Calculated properties

formula	case	functional	remark	thermodynamic charge transition level ε(0/-1) referenced to the In0.5Ga0.5As valence band maximum [eV]
an As dangling bond (backed by two Ga and one In) with added F near the interface of Al2O3 on In0.5Ga0.5As(110)	1.0 Å into the In0.5Ga0.5As from interface 2, the lower (110) face of In0.5Ga0.5As against Al2O3	DFT (r2SCAN)	one site in one model; one charge is only metastable; a lower structure may be missing; the passivant also bonds to other atoms; the passivant doesn't stay bonded at the defect; the defect moves or rebonds away from this site; its depth differs with its charge; the same calculation in HSE06 missed its lab check	-0.04